{"compound": "clean Si(001)-2×1", "system": "band of the Si-Si stretch of SiH2 bonded to two Si (mixed with the motion of the slab's own bonds; the lower in wavenumber of 2 such; one mode per cell) at the reacting site after the step SiH2(g) → SiH2* (at the two atoms of one dimer (bare Si and bare Si)), 2.4 nm² cell", "method": "rev-vdW-DF2", "remark": "not checked against measurements; the product may have lower forms; less sure, as it couples to atoms that were held", "I_IR per cell (E ⊥ surface) [km/mol]": 0.0}
{"compound": "amorphous SiO2 with 4.1 OH/nm²", "system": "band of the O-H stretch of hydrogen-bonded OH bonded to Si (one mode per cell) at the reacting site after the step O-H* + O-HfCl3* → (O)2HfCl2* + HCl (earlier: HfCl4 binds at O-H and loses Cl as HCl), 1.5 nm² cell", "method": "PBEsol", "remark": "not checked against measurements; one small patch, and a learned potential made the glass; the product may have lower forms", "I_IR per cell (E ⊥ surface) [km/mol]": 1.6}
{"compound": "β-Si3N4(0001) with 6.0 NH2 and 6.0 NH per nm²", "system": "band of the rock of CH3 bonded to N (the 2nd highest in wavenumber of 4 such; one mode per cell) at the reacting site after the step N-H* + SiMe3(NMe2) → N-SiMe2(NMe2)* + CH4, 1.5 nm² cell", "method": "r2SCAN+rVV10", "remark": "not checked against measurements; the product may have lower forms", "I_IR per cell (E ⊥ surface) [km/mol]": 1.9}